clean α-MoO₃(010) surface, ligand transfer O* + Htfac → O-H* + tfac* (tfac = trifluoroacetylacetonate), which hands tfac to a top Mo atom (originally bonded to 6 O), 1.29 nm² surface cell
functional: r2SCAN+rVV10
remark: the slab may be too thin
O-Mo distance at the transition state (a bond that the reaction forms): 2.09 Å
H-O distance at the transition state (a bond that the reaction forms): 1.01 Å
H-O distance at the transition state (a bond that the reaction breaks): 1.52 Å
lower bound on the transition state's imaginary frequency: 118 cm-1